First-principles data

We ran r2SCAN on an O atom (bonded to 2 In and 2 Ga; 2.54 Å from the defect) at an O vacancy (charge +2; the missing O was bonded to 1 In, 1 Ga and 1 Zn; nearest metals Ga at 2.3 Å, In at 2.5 Å, Zn at 2.7 Å, Ga at 2.7 Å and Ga at 3.2 Å) in non-crystalline InGaZnO<sub>4</sub> (remark: such values missed their lab check; a learned potential made the glass) and found that its quadrupole coupling C_Q of ¹⁷O is 4.34 MHz and its field-gradient asymmetry η is 0.71.